Simulation summary

| crystal | space group | case | functional | d_min(Mo–Mo) [Å] | closest Mo···Si contact [Å] | d_min(Si–Si) [Å] |
|---|---|---|---|---|---|---|
| tetragonal molybdenum disilicide | I4/mmm, tetragonal | disorder due to antisite defects, S_LRO = 0.76, versus 1 for the ordered crystal and 0 for random site occupancy | DFT (PBEsol) | 2.47 | 2.32 | 2.30 |